First-principles data

PBE predicts that InGa3Al2P2As4 in P1 (+2% uniaxial strain along [100]) has a hole conductivity effective mass (directional harmonic mean) of 0.163 m₀.
PBEsol gives YH₂F in #123 (at 1.5 gigapascals) a relative volume variation of -3.181 %.